Computed values

crystal	space group	case	method	computed E$_g$^dir [eV]	observed
ordered Rb$_2$Te$_{0.5}$Se$_{0.5}$	#123	-	HSE06 hybrid DFT	2.618	-
K2PtSe2	Immm	+2.25% shear strain between [100] and [010]	HSE06 hybrid DFT	2.606	-
CsLiTeCl$_6$	#149	at 6 GPa	revPBE0	3.813	-
β-GaS	P63/mmc	+1.12% shear strain between [1-100] and [11-20]	PBE0-1/3	4.083	unstrained GaS (hexagonal, P63/mmc): smallest direct gap 3.05 eV